Simulation summary

Q: What does r2SCAN+SOC give for a neutral Cu interstitial (Cu_i) in ScGeSbTe4 (space group Cm) (pure-element reservoirs, 42-atom supercell) (remark: doubtful: it includes the strain energy of another functional's geometry)?
A: The defect formation energy is 0.18 eV.

Q: What does LDA give for a neutral N monovacancy (V_N) (site 6 of 8) in SnGe2Si3N8 (space group Pm) (pure-element reservoirs, 28-atom supercell) (remark: doubtful: it includes the strain energy of another functional's geometry)?
A: The defect formation energy is 3.83 eV.

Task: estimate the r2SCAN result for a neutral Na-on-Rb antisite (Na_Rb) in Rb2NaAsF6 (space group Fm-3m) (pure-element reservoirs, 40-atom supercell) (remark: doubtful: it includes the strain energy of another functional's geometry).
Answer: defect formation energy 0.55 eV

Task: estimate the HSE06 result for a neutral Sn monovacancy (V_Sn) (site 2 of 2) in a sheet of SnGeSe2 (pure-element reservoirs, 32-atom supercell) (remark: doubtful: it includes the strain energy of another functional's geometry).
Answer: defect formation energy 1.45 eV

Q: What does MACE-MPA-0 (machine-learned potential) give for a neutral P monovacancy (V_P) (next to 4 Ga) in In2Ga3P3Sb2 (space group Cm) (pure-element reservoirs, 30-atom supercell)?
A: The defect formation energy is 1.62 eV.

Task: estimate the rVV10 result for a neutral Sn-on-Ti antisite in HfTiSnS6 (space group P3m1) (36-atom cell, from the pure elements).
Answer: defect formation energy 3.00 eV

Task: estimate the LDA result for a neutral As vacancy (site 1 of 4) in Ga7AlP4As4 (space group R3m) (48-atom cell, from the pure elements) (remark: doubtful: it includes the strain energy of another functional's geometry).
Answer: defect formation energy 3.32 eV

Task: estimate the r2SCAN+rVV10 result for a neutral Cr-on-Pt antisite (Cr_Pt) in CrPt2 (space group Fmmm) (36-atom supercell, Cr-rich conditions) (remark: doubtful: it includes the strain energy of another functional's geometry).
Answer: defect formation energy -0.06 eV

Task: estimate the LDA result for a neutral P-on-As antisite (site 4 of 4) in Al4B3P3As4 (space group R3m) (56-atom cell, from the pure elements) (remark: doubtful: it includes the strain energy of another functional's geometry).
Answer: defect formation energy -0.61 eV

Task: estimate the r2SCAN result for a neutral C monovacancy (V_C) (next to 1 Mo and 3 Si) in W2MoSiC4 (space group P3m1) (pure-element reservoirs, 32-atom supercell).
Answer: defect formation energy 2.04 eV

Q: What does MS-B86bl give for a neutral Pt monovacancy (V_Pt) in Zr3Pt4Sb4 (space group I-42m) (pure-element reservoirs, 33-atom supercell) (remark: doubtful: it includes the strain energy of another functional's geometry)?
A: The defect formation energy is 2.56 eV.

Task: estimate the PET-MAD-S 1.6 (machine-learned potential) result for a neutral O monovacancy (V_O) in HgO (space group C2/c) (36-atom supercell, Hg-rich conditions) (remark: doubtful: it includes the strain energy of another functional's geometry).
Answer: defect formation energy 0.45 eV

Task: estimate the r2SCAN result for a neutral Pt monovacancy (V_Pt) in PtPdAgB (space group R3m) (pure-element reservoirs, 28-atom supercell).
Answer: defect formation energy 1.38 eV

Q: What does optB88-vdW give for a neutral Pd-on-Pt antisite (Pd_Pt) (site 1 of 2) in Pt4Pd5In4 (space group P-1) (pure-element reservoirs, 26-atom supercell) (remark: doubtful: it includes the strain energy of another functional's geometry)?
A: The defect formation energy is -0.23 eV.

Task: estimate the HSE06 result for a neutral Ca-on-Ba antisite (Ca_Ba) in BaCaAu2As2 (space group P-3m1) (pure-element reservoirs, 24-atom supercell) (remark: doubtful: it includes the strain energy of another functional's geometry).
Answer: defect formation energy 0.63 eV

Task: estimate the LDA result for a neutral Ag-on-P antisite (Ag_P) (site 1 of 3) in Sr2AgCu3P4 (space group P-4m2) (pure-element reservoirs, 30-atom supercell) (remark: doubtful: it includes the strain energy of another functional's geometry).
Answer: defect formation energy 0.42 eV